crystal, symmetry, system, method, result
(11-20)-oriented delta-NW surface, No. 187, film 5.7 angstroms in thickness, PBEsol, specific surface energy 2.0 J m-2
Ge4Si3Sn, No. 215, -, PW91, ΔH_mix relative to SiGe (F-43m) and SnGe (F-43m) 38.77 meV/atom
HfO8TiZr2, No. 121, -, LAK, theoretical largest gap near EF 4.001 eV; theoretical gap between the highest occupied and lowest unoccupied levels 4.001 eV
(10-11)-oriented rhombohedral CdO3Ti surface, -, film 4.3 angstroms in thickness, r2SCAN, ionization energy 6.1 eV